DFT results

Calculations on hexagonal Sc8PdIn3 (space group P63mc, no. 186) with r2SCAN yield an electrons per atom (filled shells, Sc 3d) of 1.8, a band centre from the Fermi level (filled shells, Sc 3d) of -1.48 eV, an electrons per atom (filled shells, Pd 4d) of 9.2, a band centre from the Fermi level (filled shells, Pd 4d) of -3.87 eV, an electrons per atom (filled shells, In 5s) of 1.3 and a band centre from the Fermi level (filled shells, In 5s) of -6.05 eV.
With r2SCAN, we obtain for monoclinic Ba(BrO3)2 (space group C2/c, no. 15) a bulk modulus of 22 GPa.
Calculations on rhombohedral PaOSeI (space group R3m, no. 160) with r2SCAN+rVV10 yield an electron density of states mass of 17 m_e, an effective density of conduction states at 300 K of 1.8e+21 per cm³, a distance to the next conduction band of 0.12 eV, a hole mass of 0.75 m_e, a hole density of states mass of 1.6 m_e and an effective density of valence states at 300 K of 4.9e+19 per cm³.
With r2SCAN+rVV10, we obtain for monoclinic C15H12ClNO2 (space group C2, no. 5) a shear modulus of 4.7 GPa, a Young's modulus of 12.4 GPa, a Poisson ratio of 0.32, a density of 1.46 g/cm³, a hydrostatic bulk modulus of 10.9 GPa and a universal anisotropy index of 1.5.